r2SCAN gives Ag2ZnSnSTe3 (Cm) (-1% biaxial strain in the (001) plane) (remark: doubtful: so small a gap may close between the k-points) an onset of strong absorption (10 per μm) of 1.636 eV, a reflectance at 589 nm of 27.83 %, a refractive index at 589 nm of 3.038, an extinction coefficient at 589 nm of 0.729, a refractive index at 193 nm of 1.681 and an extinction coefficient at 193 nm of 2.088. DSH predicts that PbSnO3 (R3c) has an onset of strong absorption (10 per μm) of 4.718 eV, a reflectance at 589 nm of 15.08 %, a refractive index at 589 nm of 2.270, an extinction coefficient at 589 nm of 0.000, a refractive index at 193 nm of 2.825 and an extinction coefficient at 193 nm of 0.615. r2SCAN predicts that hexagonal CuLaO₂ (P6₃/mmc) has an onset of strong absorption (10 per μm) of 3.008 eV, a reflectance at 589 nm of 15.94 %, a refractive index at 589 nm of 2.329, an extinction coefficient at 589 nm of 0.000, a refractive index at 193 nm of 1.915 and an extinction coefficient at 193 nm of 0.738. In the lab, MoS2 (hexagonal, P63/mmc) at ambient pressure shows a refractive index of 4.7 (at 589 nm, single value for anisotropic crystal). rev-vdW-DF2 gives hexagonal MoS₂ (P6̄m2) (at 2 GPa) an onset of strong absorption (10 per μm) of 1.958 eV, a reflectance at 589 nm of 44.86 %, a refractive index at 589 nm of 4.955, an extinction coefficient at 589 nm of 0.695, a refractive index at 193 nm of 1.425 and an extinction coefficient at 193 nm of 2.234. HSE06+D3 gives orthorhombic YCl₃ (Pmmn) an onset of strong absorption (10 per μm) of 5.678 eV, a reflectance at 589 nm of 7.706 %, a refractive index at 589 nm of 1.769, an extinction coefficient at 589 nm of 0.000, a refractive index at 193 nm of 2.136 and an extinction coefficient at 193 nm of 0.147. DD-r2SCANH gives tetragonal WNbNaO₆ (P4̄2₁m) an onset of strong absorption (10 per μm) of 5.201 eV, a reflectance at 589 nm of 13.31 %, a refractive index at 589 nm of 2.149, an extinction coefficient at 589 nm of 0.000, a refractive index at 193 nm of 2.425 and an extinction coefficient at 193 nm of 1.319. r2SCAN gives orthorhombic ReRb₃O₄ (Imm2) (+1.2% uniaxial strain along [001]) an onset of strong absorption (10 per μm) of 3.284 eV, a reflectance at 589 nm of 12.88 %, a refractive index at 589 nm of 2.119, an extinction coefficient at 589 nm of 0.028, a refractive index at 193 nm of 1.287 and an extinction coefficient at 193 nm of 0.669. r2SCAN gives chalcopyrite MgSiP₂ (I4̄2d) (+0.5% uniaxial strain along [100]) an onset of strong absorption (10 per μm) of 3.095 eV, a reflectance at 589 nm of 27.21 %, a refractive index at 589 nm of 3.181, an extinction coefficient at 589 nm of 0.002, a refractive index at 193 nm of 1.825 and an extinction coefficient at 193 nm of 2.493. As measured, unstrained Bi2O3 (monoclinic, P21/c) has a refractive index of 2.45 (at 589 nm, only one index listed). PBEsol gives ε-Bi₂O₃ (Pccn) (-1% uniaxial strain along [100]) an onset of strong absorption (10 per μm) of 3.077 eV, a reflectance at 589 nm of 21.79 %, a refractive index at 589 nm of 2.751, an extinction coefficient at 589 nm of 0.001, a refractive index at 193 nm of 2.029 and an extinction coefficient at 193 nm of 1.785. In experiments on unstrained InCuS2 (chalcopyrite, I-42d), the refractive index is 2.6. GW (G0W0 from HSE06) predicts that CuAu-type InCuS₂ (+0.8% biaxial strain in the (001) plane) has an onset of strong absorption (10 per μm) of 2.353 eV, a reflectance at 589 nm of 23.43 %, a refractive index at 589 nm of 2.821, an extinction coefficient at 589 nm of 0.369, a refractive index at 193 nm of 2.551 and an extinction coefficient at 193 nm of 1.507. DD-PBE0 gives rhombohedral CdNaF₃ (R3c) (+2% uniaxial strain along [11-20], other dimensions held) an onset of strong absorption (10 per μm) of 9.365 eV, a reflectance at 589 nm of 2.133 %, a refractive index at 589 nm of 1.342, an extinction coefficient at 589 nm of 0.000, a refractive index at 193 nm of 1.401 and an extinction coefficient at 193 nm of 0.000. HSE06 predicts that tetragonal AlLuZnSe₄ (I4̄) (at 4 GPa) has an onset of strong absorption (10 per μm) of 3.378 eV, a reflectance at 589 nm of 27.02 %, a refractive index at 589 nm of 3.165, an extinction coefficient at 589 nm of 0.000, a refractive index at 193 nm of 2.198 and an extinction coefficient at 193 nm of 2.346. PBEsol predicts that Au2CdSiSe4 (Pmn21) has an onset of strong absorption (10 per μm) of 1.962 eV, a reflectance at 589 nm of 37.01 %, a refractive index at 589 nm of 3.970, an extinction coefficient at 589 nm of 0.715, a refractive index at 193 nm of 1.756 and an extinction coefficient at 193 nm of 2.008. r2SCAN+D3(BJ) predicts that B4N2PAs (Pmm2) has an onset of strong absorption (10 per μm) of 1.782 eV, a reflectance at 589 nm of 30.93 %, a refractive index at 589 nm of 3.174, an extinction coefficient at 589 nm of 0.979, a refractive index at 193 nm of 2.208 and an extinction coefficient at 193 nm of 0.655. As measured, GeAsS3 (amorphous) has a refractive index of 2.3 (film, at 632.8 nm, after halogen lamp exposure). rev-vdW-DF2 gives GeAsS3 (C2/m) an onset of strong absorption (10 per μm) of 1.903 eV, a reflectance at 589 nm of 40.71 %, a refractive index at 589 nm of 4.333, a refractive index at 193 nm of 1.571 and an extinction coefficient at 193 nm of 1.697. AK13 gives orthorhombic AlGaIn₂N₄ (Amm2) (+0.5% uniaxial strain along [100]) an onset of strong absorption (10 per μm) of 2.987 eV, a reflectance at 589 nm of 18.39 %, a refractive index at 589 nm of 2.475, an extinction coefficient at 589 nm of 0.236, a refractive index at 193 nm of 2.364 and an extinction coefficient at 193 nm of 1.091. HSE06 gives rhombohedral BiCs₆SbSe₆ (R3m) (on the lattice of Cs6BiSbTe6) an onset of strong absorption (10 per μm) of 3.110 eV, a reflectance at 589 nm of 13.42 %, a refractive index at 589 nm of 2.156, an extinction coefficient at 589 nm of 0.000, a refractive index at 193 nm of 1.650 and an extinction coefficient at 193 nm of 1.132. HSEsol predicts that tetragonal ZnCdTe₂ (P4̄m2) (+3% uniaxial strain along [110]) has an onset of strong absorption (10 per μm) of 2.759 eV, a reflectance at 589 nm of 25.85 %, a refractive index at 589 nm of 3.059, an extinction coefficient at 589 nm of 0.164, a refractive index at 193 nm of 1.899 and an extinction coefficient at 193 nm of 2.306. mBEEF gives monoclinic SO₃ (P2₁/c) (+6.75% shear strain between [001] and [010]) an onset of strong absorption (10 per μm) of 7.111 eV, a reflectance at 589 nm of 6.592 %, a refractive index at 589 nm of 1.691, an extinction coefficient at 589 nm of 0.000, a refractive index at 193 nm of 2.016 and an extinction coefficient at 193 nm of 0.001. HSE06 predicts that cubic YbTlF₃ (Pm3̄m) has an onset of strong absorption (10 per μm) of 5.825 eV, a reflectance at 589 nm of 6.976 %, a refractive index at 589 nm of 1.718, an extinction coefficient at 589 nm of 0.000, a refractive index at 193 nm of 2.251 and an extinction coefficient at 193 nm of 0.366. MN12-SX predicts that orthorhombic PbSrGeSe₄ (Ama2) has an onset of strong absorption (10 per μm) of 2.623 eV, a reflectance at 589 nm of 26.91 %, a refractive index at 589 nm of 3.156, an extinction coefficient at 589 nm of 0.003, a refractive index at 193 nm of 1.948 and an extinction coefficient at 193 nm of 1.966. HLE17 predicts that rhombohedral TiCaCl₆ (R3̄) has an onset of strong absorption (10 per μm) of 2.233 eV, a reflectance at 589 nm of 22.75 %, a refractive index at 589 nm of 2.820, an extinction coefficient at 589 nm of 0.100, a refractive index at 193 nm of 0.888 and an extinction coefficient at 193 nm of 0.160. WC predicts that orthorhombic CuLuBaS₃ (Cmcm) has an onset of strong absorption (10 per μm) of 2.925 eV, a reflectance at 589 nm of 25.83 %, a refractive index at 589 nm of 3.062, an extinction coefficient at 589 nm of 0.106, a refractive index at 193 nm of 2.316 and an extinction coefficient at 193 nm of 1.733. PBEsol gives rhombohedral LiNaGeTeO₆ (R3) an onset of strong absorption (10 per μm) of 3.974 eV, a reflectance at 589 nm of 10.56 %, a refractive index at 589 nm of 1.963, an extinction coefficient at 589 nm of 0.000, a refractive index at 193 nm of 2.143 and an extinction coefficient at 193 nm of 0.274.